Task: estimate the WC result for the (100) surface of WAlBi (I4mm) (7.0 Å film).
Answer: DOS near EF (about ±0.2 eV) 0.665 states/eV per atom

Task: estimate the DFT-LDA result for a (10-10) film of ZrN (zirconium nitride) (approximately 8 Å thick, with Ta on the outermost Zr sites).
Answer: DOS near EF (about ±0.2 eV) 0.357 states/eV per atom

Q: What does DFT (PBEsol) give for Pd2Au3Ag (C2/m)?
A: The DOS near EF (about ±0.2 eV) is 0.341 states/eV per atom.

Q: What does DFT (PBE) give for the (1 0 0) surface of Ni-Zn-Sn compound NiZnSn8 (C222) (6.5-Å-thick slab)?
A: The DOS near EF (about ±0.2 eV) is 0.346 states/eV per atom.

Task: estimate the DFT-LDA result for the Na-Pb compound Na3Pb2 (Cmmm) (remark: doubtful).
Answer: DOS near EF (about ±0.2 eV) 0.305 states/eV per atom

Q: What does r2SCAN meta-GGA give for a sheet of Ge2Si (I4/mmm) (3 ML) (remark: doubtful)?
A: The DOS near EF (about ±0.2 eV) is 0.360 states/eV per atom.

Q: What does DFT (PBE) give for the (110) surface of HfPdBi (I4mm) (11.9 Å film)?
A: The DOS near EF (about ±0.2 eV) is 0.720 states/eV per atom.

Task: estimate the DFT (PBEsol) result for the (1 1 0) surface of Cu (Fm-3m) (8.8-Å-thick slab).
Answer: DOS near EF (about ±0.2 eV) 0.292 states/eV per atom